When CdGeN2 in I-42d is calculated with r2SCAN+rVV10, the volumetric mass density is 6.84 g/cm³, the E_hull (compound itself excluded from the hull) is 8 meV per atom and the cohesive energy E_c is 3.90 eV atom⁻¹.